Task: estimate the HSE06 result for Nb1 Sb2 Si2 Zr1 (space group P4mm, #99).
Answer: theoretical band gap 0.00 eV